Crystal, Space group, System, Method, Remark, Photon energy at which absorption reaches 1 per μm [eV]
wolframite indium tantalate, -, "gap: G0W0, wavelength: 589, thickness: 500", "r2SCAN with independent particles and G0W0's gap, where absorption reaches 1 per μm", "by direct transitions alone, 0.24 eV above the indirect gap", 5.97
HfSnS3, Pnma, "gap: HSE06, wavelength: 589, thickness: 500", "r2SCAN+rVV10 with independent particles and HSE06's gap, where absorption reaches 1 per μm", 0.49 eV above the gap, 2.16
FeAlO(PO4), No. 14, "gap: HSE06, wavelength: 589, thickness: 500", "r2SCAN+U with independent particles and HSE06's gap, where absorption reaches 1 per μm", 0.60 eV above the gap, 4.54
Sr4ZrN4, P-1, "gap: G0W0, wavelength: 589, thickness: 500", "r2SCAN with independent particles and G0W0's gap, where absorption reaches 1 per μm", "by direct transitions alone, 0.72 eV above the indirect gap", 2.56
LiInSi2O6, No. 15, "gap: HSE06, wavelength: 589, thickness: 500", "r2SCAN with independent particles and HSE06's gap, where absorption reaches 1 per μm", "by direct transitions alone, 0.23 eV above the indirect gap", 5.91
Mg7Zn16GeS24, No. 6, "gap: own, wavelength: 589, thickness: 500", "r2SCAN with independent particles and r2SCANh's gap, where absorption reaches 1 per μm", "by direct transitions alone, 0.47 eV above the indirect gap", 3.06
LaAlS3, No. 62, "gap: HSE06, wavelength: 589, thickness: 500", "r2SCAN+rVV10 with independent particles and HSE06's gap, where absorption reaches 1 per μm", 1.14 eV above the gap, 2.57
Li2CoSiO4, Pmn21, "gap: HSE06, wavelength: 589, thickness: 500", "r2SCAN+U with independent particles and HSE06's gap, where absorption reaches 1 per μm", -, 5.11
Re3Se4Br, No. 14, "gap: G0W0, wavelength: 589, thickness: 500", "r2SCAN+rVV10 with independent particles and G0W0's gap, where absorption reaches 1 per μm", "by direct transitions alone, 0.11 eV above the indirect gap", 2.36
La2NBr2F, No. 72, "gap: G0W0, wavelength: 589, thickness: 500", "r2SCAN with independent particles and G0W0's gap, where absorption reaches 1 per μm", 0.83 eV above the gap, 5.53
Ag2HgSiTe4, No. 121, "gap: HSE06, wavelength: 589, thickness: 500", "r2SCAN with independent particles and HSE06's gap, where absorption reaches 1 per μm", -, 0.86
Li3TlNb8O22, No. 1, "gap: own, wavelength: 589, thickness: 500", "r2SCAN with independent particles and r2SCANh's gap, where absorption reaches 1 per μm", "by direct transitions alone, 0.14 eV above the indirect gap", 3.33
cubic spinel zinc indate, -, "gap: HSE06, wavelength: 589, thickness: 500", "r2SCAN with independent particles and HSE06's gap, where absorption reaches 1 per μm", 0.47 eV above the gap, 3.42
Ba2CdTe3, No. 62, "gap: HSE06, wavelength: 589, thickness: 500", "r2SCAN+rVV10 with independent particles and HSE06's gap, where absorption reaches 1 per μm", -, 2.37
palladium selenite, No. 12, "gap: HSE06, wavelength: 589, thickness: 500", "r2SCAN+rVV10 with independent particles and HSE06's gap, where absorption reaches 1 per μm", 0.78 eV above the gap, 2.97
HgZn2Te3, Cc, "gap: HSE06, wavelength: 589, thickness: 500", "r2SCAN+rVV10 with independent particles and HSE06's gap, where absorption reaches 1 per μm", -, 1.49